| Crystal | Symmetry | Case | Method | Result |
|---|---|---|---|---|
| rhombohedral GeSb2S2Te2 | R3m, #160 | sheet, layer number N = 1 | optB88-vdW | me* 0.15 m_0 |
| tetragonal ordered Cs0.5K0.5F | P4/mmm, #123 | (110) surface, 8.6-Å-thick slab | HSE06@PBE | theoretical bandgap 6.21 eV |
| Zr10Al6O | P-31m | - | r2SCAN | density of electronic states g(E) within roughly 0.4 eV on either side of the Fermi level 0.805 states/eV per atom |
| rhombohedral LaYO3 | R32, #155 | (10-10) surface, 5.2-Å-thick slab | r2SCAN | mean nearest-neighbor separation 2.199 Å; separation of the film's two opposite outermost atomic planes 4.463 Å; shortest interatomic distance d_min 2.077 Å |